BaO7SrTa2 (space group Cmcm) was studied in hybrid DFT (HSE06), where its computed band-gap energy equals 4.42 eV. AlCrO3 (space group P2_1/m) was studied in DFT (r2SCAN), where its rigidity modulus equals 81 GPa and its elastic modulus (E) equals 209 GPa. Within r2SCAN+rVV10, AlErF6 (space group Fm-3m) is found to have a crystal density of 4.20 g/cc and an energy relative to the most stable decomposition products of 76 meV atom⁻¹. Mg15NbO48Si16 (space group Cm) was studied in DFT (r2SCAN), where its rigidity modulus equals 95 GPa and its elastic modulus (E) equals 249 GPa. Within DFT (r2SCAN), the (201) surface of Sc3Se (space group Pnma) is found to have a vacuum work function of 3.28 eV. Within r2SCANh, Ag7CuGe4S8Se4 (space group P1) is found to have a formation enthalpy of -0.32 eV atom⁻¹. Within r2SCAN+rVV10, RuAl15Bi8As8 (space group C2) is found to have a V/N of 26.7 Å^3/atom. MoN2 (space group P-6m2) was studied in DFT (r2SCAN), where its formation enthalpy equals -0.41 eV atom⁻¹. Within r2SCAN+rVV10, BaBr2O6 (space group Fdd2) is found to have a net magnetization of 0.00 μB/atom. O4PTl (space group Cmcm) was studied in DFT (r2SCAN), where its formation enthalpy equals -1.76 eV atom⁻¹. orthorhombic BaO3Pu was studied in DFT (r2SCAN) (remark: the magnetic order is undecided), where its largest site-resolved magnetic moment equals 3.56 Bohr magnetons, its saturation magnetisation μ_0M_s equals 0.55 T and its energy of the lowest non-ferromagnetic order relative to the ferromagnetic state equals 0.0 meV per magnetic atom. Within r2SCANh, Al15C8Ta (space group P3m1) is found to have a crystal density of 3.58 g/cc and an energy relative to the most stable decomposition products of 241 meV atom⁻¹. Within DFT (r2SCAN), the (311) surface of WCr2 (space group Fd-3m) (no spin) is found to have an E_surf of 3.47 J m-2. Interstitial Cu in As4S5 (space group P21/m) was studied in the study of a defect (r2SCAN+rVV10, against HSE06's band edges), where its defect formation energy at mid-gap under the most favorable growth conditions equals 0.81 eV and its midgap interstitial formation energy E_form relative to the elemental phase equals 0.24 eV. The neutral O vacancy (VO) in GeLaO6Sb (space group P312) was studied in DFT (r2SCAN), where its vacancy-induced change in total magnetic moment equals 0.00 Bohr magnetons. Within r2SCAN+rVV10, CaLi2O4Ti (space group I-42m) is found to have a rigidity modulus of 38 GPa and an elastic modulus (E) of 100 GPa. Sc7Al24SbN32 (space group Cmm2) was studied in r2SCANh (remark: the magnetic order is undecided), where its net magnetization equals 0.03 μB/atom. Ca2Rh3Si5 (space group Ibam) was studied in DFT (r2SCAN), where its formation enthalpy equals -0.84 eV atom⁻¹. α-La2O6W was studied in DFT (r2SCAN), where its crystal density equals 6.82 g/cc, its energy relative to the most stable decomposition products equals 7 meV atom⁻¹ and its E_coh equals 6.92 eV atom⁻¹. Within DFT (r2SCAN), As3Cd4Rb (space group R-3m) is found to have a bulk modulus of 39 GPa. Within DFT (r2SCAN), a Ge7Ni4Ti4(310) slab (space group I4/mmm) (non-spin-polarized) is found to have a vacuum work function of 4.52 eV. Within DFT (r2SCAN), a N5ScZr4(001) slab (space group I4/m) (remark: on (001), with the saddle 0.48 eV below the gas) is found to have a H2O dissociation barrier starting from the gas-phase molecule at the r2SCAN level of 0.00 eV. Within r2SCAN+rVV10, rutile O2Sn (space group P4_2/mnm) is found to have a crystal density of 6.94 g/cc, an energy relative to the most stable decomposition products of -544 meV atom⁻¹ and an E_coh of 4.96 eV atom⁻¹. Experimentally, it has a density of 7 g/cm³ (tetragonal) and a cohesive energy of 4.7372 eV per atom (tetragonal, 0 K). The (11-1) surface of In31NbTe16Se32 (space group Cm) was studied in r2SCAN+rVV10, where its E_surf equals 0.43 J m-2.